compound	system	method	remark	conduction band minimum below the vacuum level [eV]
Ga2TeSe	atomically thin sheet	HSE	doubtful	3.89
stannic oxide	atomically thin sheet	r²SCAN	-	5.35
YI3	sheet, on the lattice of NpI3	HISS	-	3.44
HfSn2Se6	sheet, on the lattice of HfSn2S6	r²SCAN	-	5.27